First-principles data

transition-state theory on r²SCAN+rVV10 gives the reaction Ru(EtCp)(dmpd) → Ru(EtCp)* + dmpd* (Ru(EtCp)(dmpd) = (2,4-dimethylpentadienyl)(ethylcyclopentadienyl)ruthenium) at a full inhibitor layer of acetic acid (bound by AcOH → C2H3O2* + ½ H2; 5.6 per nm²), less one molecule per cell, on bare TiN(100) (1.78 nm² cell, gas at 10 Pa) (remark: not checked against measurements; a product has no bond to the surface, and might desorb; from a constrained structure, not a true saddle; with estimated vibrations) a log10(net TOF / s⁻¹) at 150 °C, without competing reactions of -26.7, a log10(net TOF / s⁻¹) at 250 °C, without competing reactions of -21.8 and a log10(net TOF / s⁻¹) at 350 °C, without competing reactions of -18.6.
optB88-vdW//rev-vdW-DF2 predicts that the reaction Ti(C6H6)2(g) + 3 Al(CH3)3(g) + 9/2 H2(g) → Al3Ti(s) + 2 C6H6(g) + 9 CH4(g) (remark: this method missed its lab check, putting depositions too far uphill) has an electronic reaction energy ΔE_r of -7.04 eV, a reaction Gibbs energy at 200 °C with all gaseous species at partial pressures of 1 bar of -6.87 eV, a reaction Gibbs energy at 300 °C with all gaseous species at partial pressures of 1 bar of -6.99 eV and a reaction Gibbs energy at 400 °C with all gaseous species at partial pressures of 1 bar of -7.08 eV.
rev-vdW-DF2 predicts that HCOOH on an otherwise clean Cu(111) surface (adsorbed without dissociation, 1.14/nm²) has a shortest O(adsorbate)-Cu(surface) bond length of 2.16 Å.
ωB97M-V//r²SCAN+rVV10 with a CCSD(T) cluster correction predicts that the reaction PH3(g) + H* → PH2* + H2(g) (exchange with a surface group; the two bonds swap partners) at a surface Si atom on Si(001)-(2×1)-H surface, one Ge atom located just below the surface reaction site (cell cross-section 2.36 nm² parallel to the surface) (remark: not checked against measurements) has an energy barrier measured from the adsorbed state of 2.54 eV, a saddle-point energy relative to the separated reactants of 2.26 eV, an E_b,rev referenced to the adsorbed products of 2.55 eV and an overall energy barrier including desorption (largest rise from any state to a later one) of 2.54 eV.
ωB97M(2)//PBE0-D3(BJ) gives the gas-phase reaction [Ge(NEtMe)2]2 → 2 Ge(NEtMe)2 (remark: not checked against measurements) a dissociation enthalpy at 298 K of 76.9 kJ mol⁻¹.
DFT (PBEsol) gives charge-compensated Nb-doped polar orthorhombic Hf0.5Zr0.5O2 (Pca2_1) with Nb on 12.5% and vacancies on 3.12% of the cation sites (fully relaxed Zr14Hf13Nb4O64 supercell, one special quasi-random structure) an orientationally averaged static dielectric constant, clamped cell of 26.7, a long-axis (a) static dielectric constant, strain-clamped of 23.4, a strain-clamped static dielectric constant ε_bb of 27.8 and an ε_cc(0) at fixed strain, c being the polar axis of 29.0.
transition-state theory on r²SCAN+rVV10 predicts that the reaction O-Hf(OMe)3* + H2O → O-Hf(OH)(OMe)2* + MeOH (co-reactant's ligand exchange; following O-H* + Hf(OMe)4 → O-Hf(OMe)3* + MeOH; the grafted Hf is bonded to one O and one OH of the surface) on α-cristobalite SiO2(101) with 4.9 single silanols per nm² (1.63 nm² cell) (remark: this method missed its lab check on barriers; the products lie above the transition state) has a lg(k/s⁻¹), adsorbed state → TS, at 100 °C of 9.1, a lg(k/s⁻¹), adsorbed state → TS, at 200 °C of 9.8, a lg(k/s⁻¹), adsorbed state → TS, at 300 °C of 10.2 and a lg(k/s⁻¹), adsorbed state → TS, at 400 °C of 10.5.
r²SCAN+rVV10 gives AlCl3 adsorbed on bare GaN(10-10) (coverage 1.01 per nm², reacted: split into AlCl2 (on Ga and N) and Cl (on Ga), 1 Al-Cl bond opened) (remark: not checked against measurements; counts from the monomer, though the vapour can be largely dimers; other products may be lower) an adsorption energy of the reacted state relative to the gas-phase molecule (negative if exothermic) of -3.55 eV.
optB88-vdW//rev-vdW-DF2 gives the reaction 1/2 [RhCl3]2(g) + 3 SiH2Cl2(g) → Rh(s) + 3 SiHCl3(g) + 3/2 H2(g) (remark: this method missed its lab check, putting depositions too far uphill) an electronic reaction energy ΔE_r of -4.05 eV, a reaction Gibbs energy at 200 °C with all gaseous species at partial pressures of 1 bar of -4.41 eV, a reaction Gibbs energy at 300 °C with all gaseous species at partial pressures of 1 bar of -4.47 eV and a reaction Gibbs energy at 400 °C with all gaseous species at partial pressures of 1 bar of -4.53 eV.
DFT (r2SCAN) predicts that a Ga atom (bonded to 4 O; 2.99 Å from the defect) at interstitial H (charge -1; as H on metal; nearest metals Zn at 1.6 Å, Zn at 1.7 Å, Ga at 3.0 Å, In at 3.1 Å and Zn at 3.1 Å) in a-InGaZnO4 at a low density of 5.24 g/cm³ (remark: not checked against measurements; a learned potential made the glass; usually not the lowest form at this charge; includes a lasting rearrangement of the glass; without the cell's charged background, about 0.2 eV higher per unit of positive charge; with the core hole its sign may differ) has an initial-state chemical shift of the Ga 1s binding energy from its mean in the defect-free film of -0.23 eV and a Ga 1s BE shift (initial state only, same atom, defective minus pristine) of 0.51 eV.
optB88-vdW//r²SCAN+rVV10 gives the reaction MoCl5 → MoCl4* + Cl* at a full inhibitor layer of pivalic acid (bound by tBuCOOH + OH* → C5H9O2* + H2O; 3.6 per nm²), less one molecule per cell, on a-Al2O3 (7.2 OH/nm²) (cell footprint 1.11 nm²) (remark: not checked against measurements; from a constrained structure, not a true saddle; one patch of a glass that a learned potential made; the constraint may raise the top; the slab has a lower form) an E_TS − E(separated reactants) of -0.24 eV, a reaction barrier from the adsorbed state of 0.78 eV and a change in transition-state energy due to the inhibitor (inhibited − uninhibited, most favorable site on each) of 1.35 eV.
DFT (PBEsol) gives Ga on Ge's site next to P on Ge's site in diamond-cubic Ge [Fd-3m] (at the measured lattice, charge 0, C3v symmetry, local vibrational mode: the 2nd highest of 2) a harmonic vibrational frequency (64-site supercell, single k-point) of 336 cm⁻¹.